Simulation summary

According to r²SCAN, monoclinic barium manganese nitride (BaMn2N2) in No. 15 has a largest atomic moment of 3.31 μB, a magnetisation of 0.00 T and a lead of parallel spins over the best other order of -337 meV per magnetic atom.

At the r²SCAN+rVV10 level, monoclinic silver zinc platinum sulfide (Ag2ZnPtS4) in No. 13 shows a formation energy of -0.32 eV per atom.